Crystal  Case  Functional  Remark  d(Al–O) [angstrom]  d(Al–C) [angstrom]  Smallest r(Al–N) to a substrate atom [angstrom]  Maximum bond length r_max(Al–N_surf) [angstrom]  Vertical offset Δz from the highest non-H atom of the pre-adsorption surface [angstrom]
pristine AlN(10-10)  Al atom (in C4H10AlO; bonded to O and C, and to 2 N of the surface) of reacted AlMe2(OiPr) (split into C4H10AlO (on Al and N) and CH3 (on Al)), coverage 0.59 per nm²  r²SCAN+rVV10  other products may be lower  1.88  1.94  1.89  2.15  1.4